Compound & Symmetry & System & Functional & Remark & Lowest E_f (antisite pair) [eV] \\
\hline
orthorhombic BaLuCuS3 & Cmcm & elements: metals & r²SCAN & another defect is cheaper & 2.92 \\
trigonal Mn3Al2Te6 & P-31c & elements: metals & r²SCAN & - & 0.32 \\
orthorhombic CsAg2VS4 & Ama2 & elements: metals & r2SCAN+rVV10 & - & 1.52 \\
orthorhombic AgSbO3 & Pmma & elements: metals & r²SCAN & - & 3.38 \\
cubic Co12Pt17 & I-43m & - & r²SCAN & - & 0.15 \\
monoclinic ThAl4C4 & P2/m & - & r²SCAN & - & 0.71 \\
ScCoSn & F-43m & elements: metals & r²SCAN & - & 2.09 \\
monoclinic ThOs2P2 & C2/c & - & r²SCAN & - & 3.41 \\
Cu3MoAsSe3 & Cmc21 & elements: metals & r²SCAN & another defect is cheaper & 2.56 \\
Gd3NbO7 & Cmcm & - & r²SCAN & - & 1.34 \\
orthorhombic ScSi & Pnma & - & r²SCAN & - & 4.69 \\
hexagonal WSi2P4 & P63/mmc & - & r²SCAN & - & 6.27 \\